DFT results

## Sr4Ca3Pd17 (P-43m, No. 215)
r2SCAN results
density: 8.24 g/cm³
energy above competing phases: 20 meV/atom
cohesive energy: 4.07 eV/atom
states at Fermi level: 0.44 per eV per atom